r2SCAN predicts that Ta₆SbAs₈P₃ in Cm (far pair) has a near-Fermi-level density of states (DOS, window half-width ≈ 0.4 eV) of 0.134 states/eV per atom.